When the aqueous conversion of [Fe(C2H4NO2)(H2O)4]²⁺ (octahedral, sextet, ligand bound by 1 O on N and 1 carbonyl O, protonated at amide N) to [Fe(C2H5NO2)(OH)(H2O)4]²⁺ (octahedral, sextet, ligand bound by 1 carbonyl O, protonated at O on N and amide N) (balanced by liquid water; ligand, in any protonation state: acetohydroxamate) is calculated with r2SCAN-D4/SMD//B3LYP-D4 with no outer waters (remark: not checked against measurements), the standard free energy change ΔG° at 25 °C is 43.8 kJ mol⁻¹.
We ran LAK on r2SCAN geometries on an In atom (bonded to 4 O and 1 H; to 5 O without the defect; 2.06 Å from the defect) at an O vacancy holding one H (charge -1; as H on metal; the missing O was bonded to 2 In and 2 Zn; nearest metals Zn at 1.8 Å, Zn at 1.9 Å, In at 2.1 Å, In at 2.5 Å and Zn at 3.6 Å) in amorphous In-Ga-Zn oxide (In:Ga:Zn = 4:2:3) (remark: such values missed their lab check, which had only other elements; a learned potential made the glass; it may ionize in a larger cell; metals trap two of the electrons, and in HSE06 such forms are almost never as stable as charge +1; the sign means little, as η is near 1) and found that its C_Q(¹¹⁵In) is 360 MHz.